When (2,4-dimethylpentadienyl)(ethylcyclopentadienyl)ruthenium adsorbed on a full inhibitor layer of acetic acid (bound by AcOH + OH* → C2H3O2* + H2O; 0.7 per nm²) on methylated amorphous SiO2 with 2.8 × 10¹⁴ Si-CH3/cm² and 1.4 × 10¹⁴ OH/cm² (SiOCH model) (1.45 nm² of surface per supercell) is calculated with transition-state theory on r2SCAN+rVV10 (remark: not checked against measurements; one patch of a glass that a learned potential made; the slab may have a lower form; with estimated vibrations), the log10 of the rate constant of molecular desorption in s⁻¹ (150 °C) is 12.2.
When gaseous SiCl2Br2 (name: dibromodichlorosilane) is calculated with ωB97M-V//ωB97X-D3(BJ), the change in the cation's energy on relaxing from the neutral's geometry is -0.59 eV.
When the elementary step CH2CHCH2O* + * → CH2CHCHO* + H* on Rh(111) is calculated with harmonic transition-state theory on optB88-vdW//rev-vdW-DF2 (remark: the same calculation in rev-vdW-DF2 missed its lab check on barriers), the log10 of the forward rate constant in s⁻¹ (200 °C) is 11.3, the log10 of the forward rate constant in s⁻¹ (300 °C) is 11.6, the log10 of the forward rate constant in s⁻¹ (400 °C) is 11.9 and the log10 of the backward rate constant in s⁻¹ (300 °C, per site at unit coverages) is 5.5.
When the aqueous cleavage of the Si-Sn bond of SiH3-SnH3 (a cluster model of SiGeSn) by HF2⁻ (3 further explicit waters, etchant at 1 mol/L, associative path) is calculated with ωB97M-V/SMD//B3LYP-D4 (remark: this method missed its lab check), the Gibbs energy of the reactant complex relative to the separated reactants (25 °C) is 29.6 kJ/mol, the Gibbs energy of the first transition state relative to the separated reactants (Si-F forms, 25 °C) is 59.9 kJ/mol, the Gibbs energy of the first intermediate relative to the separated reactants (adduct, 25 °C) is 38.9 kJ/mol, the Gibbs energy of the second intermediate relative to the separated reactants (with the bond broken and a new group on the center, 25 °C) is 38.2 kJ/mol, the Gibbs energy of the third intermediate relative to the separated reactants (with the bond broken and a new group on the center, 25 °C) is 30.2 kJ/mol and the Gibbs energy of the fourth transition state relative to the separated reactants (H transfer, 25 °C) is 42.5 kJ/mol.
When Ti at the Σ3 (111)[1-10] symmetric tilt grain boundary in fcc Al (one solute atom per 0.83 nm²) is calculated with r2SCAN (remark: only its sign was checked against measurements; may depend on the cell's size), the Rice-Wang change in the work of separation per solute atom (negative if embrittling) (solute left where the cleavage finds it) is 0.43 eV and the change in the work of separation per area (solute left where the cleavage finds it) is 0.08 J/m².
We ran scalar-relativistic r2SCAN on a neutral B atom interacting with a neutral Hg atom in vacuum (spin-polarized (unrestricted), lowest state found) and found that its expectation value of S² (0.5 Å apart) is 0.76, its expectation value of S² (0.6 Å apart) is 3.75, its expectation value of S² (0.7 Å apart) is 0.76, its expectation value of S² (0.8 Å apart) is 0.75, its expectation value of S² (0.9 Å apart) is 0.75 and its expectation value of S² (1 Å apart) is 0.75.
We ran RPBE//r2SCAN+rVV10 on the reaction C6H13* + H2 → C6H14 + H* at a full inhibitor layer of hexanethiol (bound by HexSH → C6H13* + S* + ½ H2; 2.6 per nm²) on Mo(110) (clean surface) (1.54 nm² of surface per supercell) (remark: r2SCAN+rVV10 missed its lab check on layers' densities and losses) and found that its activation barrier (from the adsorbed state) is 0.50 eV, its transition-state energy (relative to the separated reactants) is 0.43 eV, its largest barrier from a minimum on the path itself is 0.75 eV, its reaction energy (from the separated reactants to the adsorbed products) is -1.11 eV, its reaction energy (from the separated reactants to the separated products) is -1.65 eV and its desorption energy of the gaseous product is -0.54 eV.
We ran a collision-limit estimate on r2SCAN-D4//PBE0-D3(BJ) on the gas-phase reaction Ir(MeCp)(chd) → Ir(chd) + MeCp (chd: 1,3-cyclohexadiene) (remark: not checked against measurements) and found that its log10 of an upper bound on the high-pressure rate constant in s⁻¹ (200 °C) is -32.8, its log10 of an upper bound on the high-pressure rate constant in s⁻¹ (300 °C) is -23.3 and its log10 of an upper bound on the high-pressure rate constant in s⁻¹ (400 °C) is -16.7.
When gaseous Fe(allyl)⁺ (triplet, cation of: (allyl)iron) is calculated with r2SCAN-D4//ωB97X-D3(BJ) (remark: a ground state's spin is unsure), the electronic energy of the quintet relative to the triplet is 0.21 eV.
We ran LDA on zinc blende Al0.83Sc0.17N doped with 2.08% Gd on the cation sites (unstressed, disorder represented by a single Al39Sc8GdN48 quasirandom cell) (remark: not checked against measurements) and found that its lattice constant a is 4.438 Å.
When a neutral I atom interacting with a neutral Os atom in vacuum (lowest electronic state found, relative to the separated-atom limit) is calculated with scalar-relativistic CCSD(T) (remark: not checked against measurements; lacks spin-orbit coupling, which matters here), the interaction energy (2 Å apart) is 1.193 eV, the interaction energy (2.2 Å apart) is -1.434 eV and the interaction energy (2.4 Å apart) is -2.216 eV.
When the elementary step CH3CH2CH2* → CH3CHCH2* + H* on the Ru/Si-terminated (110) surface of RuSi in the CsCl structure type is calculated with harmonic transition-state theory on optB88-vdW//rev-vdW-DF2 (remark: the same calculation in rev-vdW-DF2 missed its lab check on barriers), the log10 of the forward rate constant in s⁻¹ (200 °C) is 5.4, the log10 of the forward rate constant in s⁻¹ (300 °C) is 6.8, the log10 of the forward rate constant in s⁻¹ (400 °C) is 7.8 and the log10 of the backward rate constant in s⁻¹ (300 °C, per site at unit coverages) is 5.6.